Q: What does PET-OMat-S (machine-learned potential) give for NbVN2 (space group P-6)?
A: The frequency of the lowest Γ-point optical mode (negative values denote imaginary frequencies) is 235.2 cm-1.

Task: estimate the PBE result for IrSn2 (space group Fm-3m) (at 4 GPa).
Answer: frequency of the lowest Γ-point optical mode (negative values denote imaginary frequencies) 152.9 cm-1

Task: estimate the PET-OMat-S (machine-learned potential) result for anti-Ruddlesden-Popper Ca$_4$Sb$_2$O (space group I4/mmm, #139) (-3% (001) biaxial strain, out-of-plane dimension fixed).
Answer: frequency of the lowest Γ-point optical mode (negative values denote imaginary frequencies) 48.90 cm-1

Task: estimate the MACE-MPA-0 (machine-learned potential) result for trigonal ZrHf$_2$C$_2$N (space group P$\bar{3}$m1, #164).
Answer: frequency of the lowest Γ-point optical mode (negative values denote imaginary frequencies) 91.13 cm-1